DFT results

| formula | case | theory | remark | Al-H distance in the transition state (breaking bond) [Å] | magnitude of the transition state's imaginary frequency (rigid slab) [cm-1] | net Bader charge on the adsorbate in the transition state [e] | zero-point correction to the forward barrier [eV] |
|---|---|---|---|---|---|---|---|
| AlH(CH₃)₂* → Al(CH₃)₂* + H* on Al/Ir-terminated IrAl(110) with 2.9 preadsorbed CH₂CHCH₂ per nm² | 1.02 nm² surface supercell | rev-vdW-DF2 | an earlier saddle may be higher | 3.57 | 513 | 0.37 | -0.07 |
| reaction AlHI₂* → AlI₂* + H* on Al-terminated D023-ZrAl₃(110) | - | rev-vdW-DF2 | - | 3.15 | 294 | -1.39 | -0.06 |